First-principles data

transition-state theory on rev-vdW-DF2//r2SCAN+rVV10 (no better than guessing on published processes) predicts that the initial uptake of tetrakis(tert-butoxo)hafnium with no inhibitor on bare copper (111) vs. bare amorphous HfO2 (precursor gas at 10 Pa) (remark: this method missed its lab check on sticking probabilities; first steps on ideal surfaces, not a film's selectivity; one patch of a glass that a learned potential made; this approach missed its lab check on selectivity; uptake on bare HfO2 may be too high) has a log10 uptake-rate selectivity of Cu(111) over bare HfO2 at 150 °C of -5.1.